DFT results

| compound | system | theory | remark | result |
|---|---|---|---|---|
| a-InGaZnO4 obtained at a quenching rate of 3 K ps⁻¹ | Ga atom (with a share of the trapped electrons; neighbours O at 1.84, 1.89 and 1.90 Å; nearest metal In at 2.60 Å; 2.03 Å from the defect) at an O vacancy holding one H (charge -1; as H on metal; the missing O was bonded to 1 Ga and 3 Zn; nearest metals Zn at 2.0 Å, Ga at 2.0 Å, In at 2.1 Å, Zn at 2.8 Å and Ga at 2.9 Å) | r2SCAN | such values missed their lab check; a learned potential made the glass; metals trap two of the electrons, and in HSE06 such forms are almost never as stable as charge +1 | quadrupole coupling C_Q of ⁷¹Ga -15.5 MHz; field-gradient asymmetry η 0.41 |
| amorphous Ga2O3 (a-Ga2O3) | Ga atom (bonded to 4 O; to 5 O without the defect; 2.44 Å from the defect) at an O vacancy (charge +2; the missing O was bonded to 3 Ga; nearest metals Ga at 1.8 Å, Ga at 2.2 Å, Ga at 2.4 Å, Ga at 2.4 Å and Ga at 3.2 Å) | LAK on r2SCAN geometries | such values missed their lab check; a learned potential made the glass; includes a lasting rearrangement of the glass | quadrupole coupling C_Q of ⁷¹Ga 14.2 MHz |